Computed values

Within PBEsol, Ba2 Pb1 Sr1 Te4 [P2/m] is found to have an isotropic aggregate VS of 1.815 km/s and a Debye temperature (elastic) of 178.5 K.
Al1 Y1 [Cmcm] was studied in HSE06 (remark: doubtful: it relaxed to a cell whose proportions differ from the given one's by over 8%), where its isotropic aggregate VS equals 2.463 km/s and its Debye temperature (elastic) equals 278.5 K.
Mn1 Pd6 Rh1 [P4/mmm] was studied in r²SCAN (remark: doubtful), where its isotropic aggregate VS equals 2.315 km/s and its Debye temperature (elastic) equals 315.6 K.
Within PET-OMAD-S (machine-learned potential), ordered Hf₀.₇₅Ti₀.₂₅P [P3̄m1] is found to have an isotropic aggregate VS of 3.008 km/s and a Debye temperature (elastic) of 388.3 K.
VCu3 [Pmmn] was studied in r²SCAN, where its isotropic aggregate VS equals 2.866 km/s and its Debye temperature (elastic) equals 419.1 K.
Ag1 Mn1 P1 Sr1 [P4/nmm] was studied in PBEsol, where its isotropic aggregate VS equals 2.148 km/s and its Debye temperature (elastic) equals 265.2 K.
Within PBEsol, P1 S2 Sc1 Se2 [P1] is found to have an isotropic aggregate VS of 2.104 km/s and a Debye temperature (elastic) of 242.1 K.
Within PET-MAD-S 1.6 (machine-learned potential), Mg1 Rh1 Ru1 Zr1 [P4̄3m] is found to have an isotropic aggregate VS of 2.972 km/s and a Debye temperature (elastic) of 389.9 K.